Simulation summary

formula; case; method; remark; apparent barrier (transition state vs. separated reactants) [eV]; Ea from the adsorbed state [eV]; inhibitor-induced shift in transition-state energy (inhibited minus uninhibited surface, each at its best site) [eV]; reaction energy from the separated reactants to the adsorbed products [eV]; net reaction energy with reactants and products at infinite separation [eV]
methylated amorphous SiO2 (a model of SiOCH), with 2.8 Si-CH3 and 1.4 OH per nm²; "reaction Ru(tmm)(CO)3 → Ru(tmm)(CO)2* + CO (Ru(tmm)(CO)3 = tricarbonyl(trimethylenemethane)ruthenium) at a full inhibitor layer of tris(dimethylamino)(methyl)silane (bound by SiMe(NMe2)3 + H* → SiC5H15N2* + C2H7N; 0.7 per nm²), 1.45 nm² cell"; ωB97M-V//r²SCAN+rVV10; "not checked against measurements; one patch of a glass that a learned potential made; the slab may have a lower form"; 1.15; 1.74; 0.03; 0.84; 1.09